Calculated properties

| formula | theory | result |
|---|---|---|
| InAs/InAs0.8125Sb0.1875 on InAs0.8125Sb0.1875(001) | HSE06+SOC | conduction band offset of InAs0.8125Sb0.1875 with respect to InAs 0.0583 eV; valence band offset of InAs with respect to InAs0.8125Sb0.1875 -0.118 eV; calculated energy gap of InAs 0.169 eV; calculated energy gap of InAs0.8125Sb0.1875 0.109 eV |
| Zn0.375Cd0.625Se/Zn0.1875Cd0.6875Mg0.125S0.8125Se0.1875 on InP(001) | HSE06+SOC | conduction band offset of Zn0.1875Cd0.6875Mg0.125S0.8125Se0.1875 with respect to Zn0.375Cd0.625Se 0.129 eV; valence band offset of Zn0.375Cd0.625Se with respect to Zn0.1875Cd0.6875Mg0.125S0.8125Se0.1875 0.498 eV; calculated energy gap of Zn0.375Cd0.625Se 1.62 eV; calculated energy gap of Zn0.1875Cd0.6875Mg0.125S0.8125Se0.1875 2.25 eV |